First-principles data

compound  system  method  remark  highest local vibrational mode frequency of the defect (harmonic, frozen host) [cm^-1]  net charge on that Cl (Bader partitioning) [e]
Cl on O's site in amorphous InGaZnO4 of low density (4.75 g/cm³)  charge +1, as a chloride ion, with Cl bonded to Zn at 2.28 Å, In at 2.71 Å  r²SCAN  a learned potential made the glass  246  -0.64